Simulation summary

[WC] Au₃Ag₅ in Pm: theoretical band-gap energy = 0.00 eV
[DFT (PBEsol)] orthorhombic PVO₄ in Cmcm, -2.25% equibiaxial strain in (001): theoretical band-gap energy = 0.00 eV
[HSE06@PBE] Cs₂Li₂SiO₄ in P-1: theoretical band-gap energy = 5.42 eV
[DFT (PBE)] HgZn₄S₅ in R3m, applied [0001]–[11-20] shear of +1.2% (remark: doubtful): theoretical band-gap energy = 0.92 eV